With GGA-PBE, we obtain for ordered W0.5Mo0.5Se2 in Pmma, No. 51 (remark: doubtful: it includes the strain energy of another functional's geometry) a formation energy of -0.58 eV atom⁻¹.
Calculations on a neutral Cd-on-Hg antisite in Cd3HgTe4 in Pm (32-atom cell, from the pure elements) with revPBE (remark: doubtful: it includes the strain energy of another functional's geometry) yield a formation energy E_f of -0.34 eV.
With r²SCAN, we obtain for Pb2FeTaO6 in P4/mmm (remark: not the ground state) a magnetization M of 0.48 μ_B/atom.
Calculations on a (10-10)-cut slab of Ru (approximately 12 Å thick, with Fe on the outermost Ru sites) with GGA-PBEsol yield a magnetization M of 0.45 μ_B/atom.